| formula | symmetry | case | lab value | theory | remark | result |
|---|---|---|---|---|---|---|
| C3 Er2 Mo2 | C2/m | - | - | r2SCAN | - | formation enthalpy -0.50 eV/atom |
| Al1 Rh2 Sc1 | Fm-3m | - | - | r2SCAN | - | incompressibility 180 GPa |
| Ba4GeP4 | P-43n | - | - | r²SCAN+rVV10 | - | ρ 4.41 g/cc; decomposition energy (negative if stable) -5 meV atom⁻¹; crystal binding energy relative to isolated atoms 4.17 eV/atom |
| Sr4ZrN4 | P-1 | gap: G0W0, wavelength: 589, thickness: 500 | - | r²SCAN with independent particles and G0W0's gap, at long wavelengths | - | n(0) (IPA) 2.34; Δn(ω→0) in the IPA 0.060 |
| Se4 Ti3 | P63/m | - | - | r²SCAN+rVV10 | - | ρ 5.11 g/cc; decomposition energy (negative if stable) -16 meV atom⁻¹; crystal binding energy relative to isolated atoms 5.02 eV/atom; electronic density of states at the Fermi level N(E_F) 0.29 per eV per atom |
| B4 Co3 Ru3 Y2(001) surface | P2/m | - | - | RPA, on RPBE's structures | - | adsorption energy ΔE_ads of H at the random-phase approximation (RPA) level -1.04 eV |
| BaY2F8 | C2/m | - | - | DD-r²SCANH with spin-orbit coupling | - | minimum direct energy gap less the fundamental gap with the dielectric-dependent hybrid DD-r²SCANH 0.06 eV |
| Hf6C5O | C2/m | - | - | r2SCAN | - | rigidity modulus 191 GPa; elastic modulus 455 GPa |
| Ti1 W8 | R-3 | elements: metals | - | r2SCAN | - | minimum anti-site pair energy -0.03 eV |
| ordered Sb2Te1.5S1.5 | Cm | - | - | HSE06 | - | calculated minimum direct energy gap 0.32 eV; calculated band gap including spin-orbit coupling 0.06 eV |
| ScNb3(PO4)6 | R3 | - | - | r²SCAN+rVV10 | - | formation enthalpy -2.74 eV/atom |
| Ba1 Cu2 Ga1(0001) surface | R-3m | - | - | r2SCAN | on (0001), N next to Ba, H to Cu | final-state energy for NH3 dissociation onto adjacent sites (r2SCAN) -1.28 eV |
| rhombohedral lanthanum nickel manganese oxide(10-14) surface | - | - | - | r2SCAN | - | surface formation energy 1.31 J m⁻² |
| Ca1 Co1 O10 Si4 | P4/ncc | - | - | r²SCAN+U | - | incompressibility 106 GPa |
| C5 Y4(110) surface | Pbam | - | - | r2SCAN | - | WF 3.55 eV |
| Co4 Fe3 Ga1(100) surface | P4/mmm | slab: large | - | the study of adsorption in BEEF-vdW (on RPBE's structures) | - | σ(E_ads) of H2O from the BEEF-vdW ensemble 0.17 eV; σ(E_ads) of NH3 from the BEEF-vdW ensemble 0.18 eV; BEEF-vdW ensemble uncertainty in the adsorption energy difference between H2O and NH3 0.03 eV |
| Ti3Sn | Cmcm | - | - | r2SCAN | - | largest site-resolved magnetic moment 0.91 Bohr magnetons; saturation magnetic polarisation J_s 0.00 T; magnitude of the spin polarization at the Fermi level 0.00 %; energy by which FM order is favored over the best competing order -33 meV per magnetic atom |
| Ni1 Si64(0001) surface | R-3m | NM calculation | - | r2SCAN | may be polar | surface formation energy 1.64 J m⁻² |
| barium borophosphate (BaBPO5) | P3221 | - | - | r2SCAN | - | ρ 4.18 g/cc; decomposition energy (negative if stable) -24 meV atom⁻¹; crystal binding energy relative to isolated atoms 6.13 eV/atom |
| BeGeN2 | Pca21 | - | - | DD-RSH-CAM with spin-orbit coupling | - | calculated excess of the smallest direct bandgap over the fundamental bandgap at the DD-RSH-CAM level 0.00 eV |
| zinc-blende gallium(III) phosphide | - | - | band gap = 2.27 eV | G0W0 with spin-orbit coupling | - | calculated VBM–CBM gap 2.39 eV |
| SmSbO4 | P21/c | - | - | HSE06 | 4f levels left out | calculated VBM–CBM gap 4.20 eV |
| Ga1 In1 O5 Zn2 | P63/mmc | - | - | r2SCAN | - | ρ 6.22 g/cc; decomposition energy (negative if stable) 16 meV atom⁻¹; crystal binding energy relative to isolated atoms 4.31 eV/atom |
| Sr3P4 | Fdd2 | (111) surface | - | r²SCAN+rVV10 | - | surface formation energy 0.75 J m⁻² |
| magnesium orthotellurate (Mg3TeO6) | R-3 | - | - | HSE06+D3 | - | calculated VBM–CBM gap 5.44 eV |
| Pb2TiO4 | Pnma | - | - | r²SCAN+rVV10 | - | average volume per atom 17.5 Å³ per atom |
| ScAu2In | Fm-3m | - | - | r2SCAN | - | formation enthalpy -0.69 eV/atom |
| ordered BaZr0.75Ti0.25O3(112) surface | I4mm | - | - | r2SCAN | - | surface formation energy 1.33 J m⁻² |
| B6 Cr2 Pa1 | Immm | - | - | r2SCAN | - | Wulff shape elongation 1.11; flatness of the crystal's equilibrium form 1.1; fraction of the Wulff shape covered by the predominant {hkl} family 45 %; weighted surface energy of the Wulff shape 2.82 J m⁻²; formation energy E_f of 5 nm NPs -0.405 eV/atom; sphericity of the equilibrium crystal shape 0.94 |
| Cl4 Mn1 Na1(71-5) surface | C2/c | - | - | r²SCAN+rVV10 | perhaps lowered by a distortion | surface formation energy 0.21 J m⁻² |
| hR24-tungsten triboride(11-23) surface | R-3m | - | - | r2SCAN | - | WF 4.87 eV |
| Al3 Y2 Zn5 | Ibam | - | - | r2SCAN | - | magnetic moment 0.00 μB per atom |